Compound & Space group & System & Method & Remark & Result \\
\hline
HfMnGaC & P$\bar{6}$m2 & no spin & MVS & - & D(E) averaged from about 0.2 eV below to about 0.2 eV above E$_{F}$ 0.882 states/eV per atom \\
ordered NbSSe$_{0.5}$Te$_{0.5}$ & - & two-dimensional structure & r2SCAN+rVV10 & - & D(E) averaged from about 0.2 eV below to about 0.2 eV above E$_{F}$ 0.719 states/eV per atom \\
Pd$_{5}$Zn$_{3}$ & Cmmm & - & LAK & - & D(E) averaged from about 0.2 eV below to about 0.2 eV above E$_{F}$ 0.285 states/eV per atom \\
Ni$_{3}$Ga & I4/mmm & - & DFT (r2SCAN) & doubtful: the average over energy may be far from the value at the Fermi level itself, and can even change the other way & D(E) averaged from about 0.2 eV below to about 0.2 eV above E$_{F}$ 1.319 states/eV per atom \\
In$_{2}$Al$_{2}$NAs$_{3}$ & P3m1 & - & DFT (r2SCAN) & - & D(E) averaged from about 0.2 eV below to about 0.2 eV above E$_{F}$ 0.056 states/eV per atom \\
RuCrP$_{2}$ & Pmc2$_{1}$ & - & v2-sregTM & - & D(E) averaged from about 0.2 eV below to about 0.2 eV above E$_{F}$ 0.753 states/eV per atom \\
Ti2Cu3 & P4/nmm & +3.6% biaxial strain in the (001) plane & AM05 & - & D(E) averaged from about 0.2 eV below to about 0.2 eV above E$_{F}$ 0.542 states/eV per atom; spin polarisation in the vicinity of the Fermi level 0.31 %; maximum atom-resolved spin moment 0.205 μ_B \\
indium(III) phosphide (InP) & P6$_{3}$/mmc & - & DFT (PBEsol) & - & D(E) averaged from about 0.2 eV below to about 0.2 eV above E$_{F}$ 0.348 states/eV per atom; average v$_{F}$ 6.801 10⁵ m/s \\
RbCd$_{4}$P$_{2}$Bi & R$\bar{3}$m & - & DFT (r2SCAN) & - & D(E) averaged from about 0.2 eV below to about 0.2 eV above E$_{F}$ 0.095 states/eV per atom \\
CaIr2In7 & I4/mmm & - & r2SCAN+rVV10+SOC & - & D(E) averaged from about 0.2 eV below to about 0.2 eV above E$_{F}$ 0.508 states/eV per atom \\
Au$_{2}$Ag$_{6}$Bi & Immm & at 6 GPa & AM05 & doubtful: the k-mesh, or the interpolation on it, may be too coarse & D(E) averaged from about 0.2 eV below to about 0.2 eV above E$_{F}$ 0.243 states/eV per atom \\
ordered AgTaSe$_{2.5}$S$_{0.5}$ & Cm & - & MS-B86bl & - & D(E) averaged from about 0.2 eV below to about 0.2 eV above E$_{F}$ 0.043 states/eV per atom \\